formula; system; method; remark; result
Mo(110) surface with a 1/2 ML (2×1) oxygen overlayer in threefold sites; Cl atom (bonded to 3 Mo of the surface) of adsorbed atomic Cl, coverage 0.89 per nm²; PBEsol ΔSCF on r2SCAN+rVV10 geometries; -; Fermi-referenced Cl 2p3/2 XPS binding energy calibrated to a single measured peak 199.00 eV
adsorbate-free Ru(0001); Cl atom (bonded to W) of intact adsorbed WCl5, coverage 0.99 per nm²; r2SCAN ΔSCF on r2SCAN+rVV10 geometries; "its lab check passed, but had no case like this; at best metastable, as a reacted form is lower; a charge-transfer final state, so the main line may lie higher"; Fermi-referenced Cl 2p3/2 XPS binding energy calibrated to a single measured peak 197.55 eV
OH-terminated α-cristobalite SiO2(101) bearing 4.9 single Si–OH groups per square nanometer; "Cl atom (in BClH2N; bonded to B) of the adsorbed product of the step O-BCl2* + NH3 → O-BCl(NH2)* + HCl (earlier: BCl3 binds at O-H and loses Cl as HCl), coverage 0.61 per nm²"; PBEsol ΔSCF on r2SCAN+rVV10 geometries; "its lab check passed, but had no case like this; the product may have lower forms"; Cl 2p3/2 XPS binding energy referred to the vacuum level of the surface before adsorption and calibrated to a single measured peak 205.79 eV
bare amorphous Al2O3; "Cl atom (in Cl3Hf; bonded to Hf; Cl-Hf 2.30 Å) of reacted HfCl4 (split into Cl3Hf (on Al and O) and Cl (on Al)), coverage 0.90 per nm²"; HSE06 ΔSCF on r2SCAN+rVV10 geometries; "its lab check passed, but had no case like this; one small patch, and a learned potential made the glass; other products may be lower"; Cl 2p3/2 XPS binding energy referred to the vacuum level of the surface before adsorption and calibrated to a single measured peak 205.48 eV
clean β-Si3N4(0001) surface; Cl atom (bonded to Si of the surface) of reacted AlMe2Cl (split into Al (on N), 2 × CH3 (on Si) and Cl (on Si)), coverage 0.67 per nm²; HSE06 ΔSCF on r2SCAN+rVV10 geometries; "its lab check passed, but had no case like this; the surface is metastable, as it has a lower form; other products may be lower"; Cl 2p3/2 XPS binding energy referred to the vacuum level of the surface before adsorption and calibrated to a single measured peak 205.05 eV
Si(100)-(2×1) with one NH2 and one H coadsorbed on each dimer in a non-alternating arrangement along the row; "Cl atom (bonded to Si; one of 2 alike) of intact adsorbed SiHCl3, coverage 0.85 per nm²"; r2SCAN ΔSCF on r2SCAN+rVV10 geometries; its lab check passed, but had no case like this; Cl 2p3/2 XPS binding energy referred to the vacuum level of the surface before adsorption and calibrated to a single measured peak 203.81 eV
adsorbate-free CoSi2(111) cut to expose an intact Si-Co-Si sandwich layer; Cl atom (bonded to Si and Co of the surface) of reacted SiH2Cl2 (split into ClH2Si (on Co and Si) and Cl (on Co and Si)), coverage 0.91 per nm²; RPBE ΔSCF on r2SCAN+rVV10 geometries; "its lab check passed, but had no case like this; other products may be lower"; Fermi-referenced Cl 2p3/2 XPS binding energy calibrated to a single measured peak 198.81 eV
bare GaAs(110) surface; Cl atom (bonded to Ga of the surface) of reacted HCl (split into Cl (on Ga) and H (on As)), coverage 0.74 per nm²; HSE06 ΔSCF on r2SCAN+rVV10 geometries; "its lab check passed, but had no case like this; other products may be lower"; Cl 2p3/2 XPS binding energy referred to the vacuum level of the surface before adsorption and calibrated to a single measured peak 202.59 eV
adsorbate-free Al(111); "Cl atom (in Cl3Si; bonded to Si, and to Al of the surface) of reacted SiCl4 (split into Cl3Si (on Al) and Cl (on Al)), coverage 0.91 per nm²"; r2SCAN ΔSCF on r2SCAN+rVV10 geometries; "its lab check passed, but had no case like this; other products may be lower"; Fermi-referenced Cl 2p3/2 XPS binding energy calibrated to a single measured peak 199.41 eV
a-HfO2 with OH coverage of 6.7 nm⁻²; "Cl atom (bonded to Zr, and to Hf of the surface; Cl-Zr 2.57 Å, Cl-surface Hf 2.62 Å) of intact adsorbed ZrCl4, coverage 0.84 per nm²"; PBEsol ΔSCF on r2SCAN+rVV10 geometries; "its lab check passed, but had no case like this; one small patch, and a learned potential made the glass; a bond of the surface opens"; Cl 2p3/2 XPS binding energy referred to the vacuum level of the surface before adsorption and calibrated to a single measured peak 203.36 eV
bare AlN(10-10) surface; "Cl atom (in CH3AlCl; bonded to Al, and to Al of the surface) of reacted AlMe2Cl (split into CH3AlCl (on Al and N) and CH3 (on Al)), coverage 1.08 per nm²"; PBEsol ΔSCF on r2SCAN+rVV10 geometries; "its lab check passed, but had no case like this; other products may be lower"; Cl 2p3/2 XPS binding energy referred to the vacuum level of the surface before adsorption and calibrated to a single measured peak 204.72 eV
(2×2) phase of fcc-site O on Ir(111) at 1/4 ML coverage; "Cl atom (in Cl2Si; bonded to Si) of reacted SiHCl3 (split into Cl2Si (on Ir and O), H (on O) and Cl (on Ir)), coverage 0.98 per nm²"; RPBE ΔSCF on r2SCAN+rVV10 geometries; "its lab check passed, but had no case like this; other products may be lower"; Fermi-referenced Cl 2p3/2 XPS binding energy calibrated to a single measured peak 198.97 eV
gaseous chlorodimethylindium (InMe2Cl); Cl atom (bonded to In), isolated molecule; r2SCAN ΔSCF on r2SCAN+rVV10 geometries; its lab check passed, but lacked some of these elements; "Cl 2p3/2 BE (vs. E_vac, one-point calibration to experiment) 204.24 eV; Cl 2p3/2 BE shift (reference: Cl attached to H in HCl vapor) -3.15 eV; Cl 2p3/2 binding-energy shift excluding final-state relaxation, relative to Cl bound to H in gaseous HCl -1.71 eV; screening contribution to the Cl 2p3/2 binding energy shift with respect to Cl bound to H in gaseous HCl -1.44 eV"
a-InGaZnO4 with OH coverage of 6.9 nm⁻²; "Cl atom (bonded to Si, and to Zn of the surface; accepting an H bond from O) of intact adsorbed SiCl4, coverage 0.86 per nm²"; r2SCAN ΔSCF on r2SCAN+rVV10 geometries; "its lab check passed, but had no case like this; one small patch, and a learned potential made the glass; the surface is metastable, as it has a lower form; at best metastable, as a reacted form is lower"; Cl 2p3/2 XPS binding energy referred to the vacuum level of the surface before adsorption and calibrated to a single measured peak 203.55 eV
bare RuAl(110) surface; "Cl atom (bonded to Al and 2 Ru of the surface; one of 2 alike) of reacted PCl3 (split into P (on Al and Ru) and 3 × Cl (on Al and Ru)), coverage 1.00 per nm²"; r2SCAN ΔSCF on r2SCAN+rVV10 geometries; "its lab check passed, but had no case like this; other products may be lower"; Fermi-referenced Cl 2p3/2 XPS binding energy calibrated to a single measured peak 198.80 eV
bare (001) surface of C54-TiSi2; Cl atom (bonded to Ti and Si of the surface) of reacted Si2Cl6 (split into Cl2Si2 (on Si and Ti), 3 × Cl (on Ti) and Cl (on Si and Ti)), coverage 0.64 per nm²; PBEsol ΔSCF on r2SCAN+rVV10 geometries; "its lab check passed, but had no case like this; the thin slab distorts; the surface is metastable, as it has a lower form; other products may be lower"; Fermi-referenced Cl 2p3/2 XPS binding energy calibrated to a single measured peak 198.41 eV
bare TiN(100); "Cl atom (bonded to B, and to Ti of the surface; one of 3 alike) of intact adsorbed BCl3, coverage 0.86 per nm²"; r2SCAN ΔSCF on r2SCAN+rVV10 geometries; its lab check passed, but had no case like this; Fermi-referenced Cl 2p3/2 XPS binding energy calibrated to a single measured peak 200.17 eV
bare MgO(100); "Cl atom (bonded to Si, and to Mg of the surface; one of 2 alike) of intact adsorbed SiH2Cl2, coverage 0.71 per nm²"; HSE06 ΔSCF on r2SCAN+rVV10 geometries; "its lab check passed, but had no case like this; a bond of the surface opens"; Cl 2p3/2 XPS binding energy referred to the vacuum level of the surface before adsorption and calibrated to a single measured peak 202.94 eV
bare GaN(10-10) surface; "Cl atom (in ClMoO2; bonded to Mo, and to Ga of the surface) of the adsorbed product of the step MoO2Cl2 → MoO2Cl* + Cl*, coverage 1.01 per nm²"; HSE06 ΔSCF on r2SCAN+rVV10 geometries; "its lab check passed, but had no case like this; the product may have lower forms"; Cl 2p3/2 XPS binding energy referred to the vacuum level of the surface before adsorption and calibrated to a single measured peak 204.03 eV
adsorbate-free Rh(111); Cl atom (bonded to 3 Rh of the surface) of reacted SiCl2 (split into ClSi (on Rh) and Cl (on Rh)), coverage 1.01 per nm²; PBEsol ΔSCF on r2SCAN+rVV10 geometries; "its lab check passed, but had no case like this; other products may be lower"; Fermi-referenced Cl 2p3/2 XPS binding energy calibrated to a single measured peak 198.74 eV
adsorbate-free Cu(111); "Cl atom (in Cl3Si; bonded to Si, and to Cu of the surface) of reacted SiCl4 (split into Cl3Si (on Cu) and Cl (on Cu)), coverage 1.14 per nm²"; r2SCAN ΔSCF on r2SCAN+rVV10 geometries; "its lab check passed, but had no case like this; other products may be lower"; Fermi-referenced Cl 2p3/2 XPS binding energy calibrated to a single measured peak 198.97 eV
hydroxylated (0001) surface of wurtzite ZnO with 5.6 bridging OH groups per nm²; Cl atom (bonded to Zn of the surface) of reacted SiMe3Cl (split into C3H9Si (on O) and Cl (on Zn)), coverage 0.92 per nm²; PBEsol ΔSCF on r2SCAN+rVV10 geometries; "its lab check passed, but had no case like this; the slab has an unscreened polarization field; the slab's own field lowers the top's lines by roughly 0.2 eV against the substrate's; other products may be lower"; Cl 2p3/2 XPS binding energy referred to the vacuum level of the surface before adsorption and calibrated to a single measured peak 201.63 eV
adsorbate-free W(110); "Cl atom (in Cl3Mo; bonded to Mo, and to 2 W of the surface) of the adsorbed product of the step MoCl4* → MoCl3* + Cl* (earlier: MoCl5 dissociates at its bond to Cl), coverage 0.88 per nm²"; RPBE ΔSCF on r2SCAN+rVV10 geometries; "its lab check passed, but had no case like this; the product may have lower forms"; Fermi-referenced Cl 2p3/2 XPS binding energy calibrated to a single measured peak 198.89 eV